| crystal | space group | method | result |
|---|---|---|---|
| SeO2 | Ama2 | HSE06 | theoretical minimum vertical gap between the valence and conduction bands 5.57 eV |
| Sr4Bi2O9 | P2_1/c | r2SCAN | average volume per atom 15.4 Å³ per atom |